First-principles data

[r2SCAN+rVV10] H-capped (001) face of silicon with 2×1 periodicity, band of the bend of H bonded to two Si (mixed with the bend of SiH bonded to two Si; the higher in wavenumber of 2 such; one mode per cell) at the reacting site after the step H* + H* → H2(g) (with both atoms from the first of two neighbouring top atoms that aren't dimerised (SiH-H and SiH-H); each site atom also has an outer H), 2.4 nm² per periodic cell (remark: not checked against measurements; this method's intensities are noisy on Si and Ge, and weak ones by twofold or more; the product may have lower forms): infrared intensity (per cell, field normal to the surface) = 1.3 km/mol
[r2SCAN+rVV10] α-cristobalite SiO2(101) with 4.9 single silanols per nm², band of the O-H stretch of weakly hydrogen-bonded OH bonded to Si (the lower in wavenumber of 2 such; one mode per cell) at the reacting site before the step Hf-O-H* + ZrCl4 → Hf-O-ZrCl3* + HCl (earlier: HfCl4 binds at O-H and loses Cl as HCl, then H2O replaces the grafted group's Cl with OH, releasing HCl (three times)), 1.6 nm² cell (remark: not checked against measurements): infrared intensity (per cell, field normal to the surface) = 16 km/mol